Simulation summary

* bare W(110), surface W atom (bonded to 10 W, and to 3 C and N of the adsorbate; level with the adsorbate-free surface's top heavy atom) beside intact adsorbed benzotriazole, coverage 0.88 per nm²: r²SCAN on r²SCAN+rVV10 geometries Bader charge of W (ground state) 0.33 e, Bader charge of W (with the core hole, counting its charge) -0.23 e
* W_i in amorphous Ru46W28N26, relaxed from the largest voids, mean over sites: r²SCAN (remark: a learned potential made the glass) Bader charge of W (at the easiest hop's saddle) 1.26 e, Bader volume of W (at the easiest hop's saddle) 13.5 Å³, magnetic moment of W (at the easiest hop's saddle) 0 μB, distance from W to its nearest atom (at the easiest hop's saddle) 2.02 Å
* fluorinated monoclinic HfO2(-111), with 18.3 F per nm², W atom (bonded to 6 F) of intact adsorbed WF6, coverage 0.76 per nm²: r²SCAN on r²SCAN+rVV10 geometries (remark: the surface is metastable, as it has a lower form; a bond of the surface opens) Bader charge of W (ground state) 3.43 e
* α-cristobalite SiO2(101) surface with 4.9 single silanol groups per nm², W atom (in F4H3N2W; bonded to 4 F and 2 N, and to O of the surface) of the adsorbed product of the step O-WF5* + N2H4 → O-WF4(NHNH2)* + HF (earlier: WF6 binds at O-H and loses F as HF), coverage 0.61 per nm²: r²SCAN on r²SCAN+rVV10 geometries (remark: the product may have lower forms) Bader charge of W (ground state) 3.17 e
* Ni3Si (space group Pm-3m), W migration by the vacancy mechanism, on Ni's site, paired with a vacancy of Ni: r²SCAN Bader charge of W (in the lowest state) 0.61 e, magnetic moment of W (in the lowest state) 0 μB, relaxation volume (in the lowest state) 3.7 Å³, shortest W-Ni distance (in the lowest state) 2.44 Å, shortest W-Si distance (in the lowest state) 2.50 Å